## gas-phase dissociative ionization e⁻ + MoCl3(OtBu) → MoCl2(OtBu)⁺ + Cl + 2 e⁻
B2GP-PLYP-D3(BJ)//ωB97X-D3(BJ) results
remark: not checked against measurements
thermochemical threshold energy at 0 K: 10.97 eV

## gas-phase dissociative electron attachment e⁻ + Mo(MeCp)(CO)(NO) → Mo(MeCp)(CO)⁻ + NO
PBE0-D3(BJ)//ωB97X-D3(BJ) results
remark: not checked against measurements; a ground state's spin is unsure
thermochemical threshold energy at 0 K: 2.60 eV